[r2SCAN] amorphous-phase InGaZnO4, Ga atom (bonded to 4 O; 2.42 Å from the defect) at interstitial H (charge -1; as a hydroxyl; nearest metals Zn at 2.1 Å, Ga at 2.4 Å, In at 2.5 Å, Zn at 2.6 Å and Zn at 2.7 Å) (remark: not checked against measurements; a learned potential made the glass; metals trap two of the electrons, and in HSE06 such forms are almost never as stable as charge +1; includes a lasting rearrangement of the glass; without the cell's charged background, about 0.2 eV higher per unit of positive charge; with the core hole its sign may differ): initial-state Ga 1s binding energy relative to the average for gallium in the defect-free film = 0.21 eV, initial-state ΔBE(Ga 1s) vs. the same atom without the defect = 0.26 eV